DFT results

We ran SevenNet-0 (machine-learned potential) on Pd₆Ca₂As₃ (P6̄2m) (remark: without LO-TO splitting) and found that its highest zone-center phonon frequency is 217 cm⁻¹. When Cu₂P (Fm3̄m) is calculated with GGA-PBEsol (remark: without LO-TO splitting), the highest zone-center phonon frequency is 292 cm⁻¹. We ran PET-OMAD-S (machine-learned potential) on ZnSc₂ (Pnma) (remark: without LO-TO splitting) and found that its highest zone-center phonon frequency is 255 cm⁻¹. We ran GGA-PBEsol on PdIrRu (P3m1) (remark: without LO-TO splitting) and found that its highest zone-center phonon frequency is 255 cm⁻¹.